HSE gives Ca4MnFeN4 in Cm (remark: not the ground state; doubtful) an energy of mixing ΔE_mix (reference states: Ca2FeN2 and Ca2MnN2, both in space group C2/m) of -21.85 meV atom⁻¹.